{"formula": "magnesium calcium chloride (Mg2CaCl6)", "sg": "C2/m", "xc": "PBE+D3(BJ)", "hole mass (harmonic mean over directions) [m_e]": 1.305, "shear modulus (Hill average) [GPa]": 11.64, "Young's modulus (Hill average) [GPa]": 29.46, "Poisson's ratio (Hill average)": 0.265}
{"formula": "BaScPI2", "sg": "P-6m2", "case": "at a pressure of 6 GPa", "xc": "rVV10", "hole mass (harmonic mean over directions) [m_e]": 0.141}
{"formula": "potassium chromium oxide (K2CrO4)", "sg": "Cmcm", "xc": "GGA-PBE", "remark": "doubtful", "hole mass (harmonic mean over directions) [m_e]": 6.937}
{"formula": "potassium scandium tin oxide (KScSn2O6)", "sg": "Amm2", "case": "lattice parameters set to KScTi2O6 values", "xc": "r²SCAN", "hole mass (harmonic mean over directions) [m_e]": 1.568}
{"formula": "CdY2S4 thiospinel", "case": "-1.5% biaxial strain parallel to (001)", "xc": "r²SCAN", "hole mass (harmonic mean over directions) [m_e]": 0.579, "energy relative to the unstrained cell [meV/atom]": 2.771, "mean in-plane stress, positive in tension [GPa]": -1.175}
{"formula": "TlCdLaMoO6", "sg": "F-43m", "xc": "GGA-PBE", "hole mass (harmonic mean over directions) [m_e]": 1.257}
{"formula": "ordered In0.5Al0.25Ga0.25N", "sg": "Cm", "xc": "MS2", "remark": "doubtful: the cell isn't fully relaxed", "hole mass (harmonic mean over directions) [m_e]": 0.278}
{"formula": "scandium indium gallium oxide (ScInGa2O6)", "sg": "R3", "case": "+1.5% biaxial strain parallel to (0001)", "xc": "GGA-PBEsol", "remark": "doubtful", "hole mass (harmonic mean over directions) [m_e]": 1.978}
{"formula": "Lu2ScAlO6", "sg": "P4/mmm", "xc": "GGA-PBE", "remark": "doubtful", "hole mass (harmonic mean over directions) [m_e]": 0.888}
{"formula": "ordered Ge0.5Si2.5N4", "sg": "Pm", "case": "under +2.25% shear between [010] and [001]", "xc": "GFN1-xTB (tight binding)", "hole mass (harmonic mean over directions) [m_e]": 1.836, "energy relative to the unstrained cell [meV/atom]": 1.162, "shear stress [GPa]": 1.432}
{"formula": "HfGeO4", "sg": "Cmmm", "xc": "GGA-PBEsol", "hole mass (harmonic mean over directions) [m_e]": 1.652, "shear modulus (Hill average) [GPa]": 115.8, "Young's modulus (Hill average) [GPa]": 297.1, "Poisson's ratio (Hill average)": 0.283, "longitudinal speed of sound in a polycrystal [km/s]": 6.921}
{"formula": "MgGeSn4O6", "sg": "P4mm", "case": "at a pressure of 1.5 GPa", "xc": "rev-vdW-DF2", "hole mass (harmonic mean over directions) [m_e]": 1.577}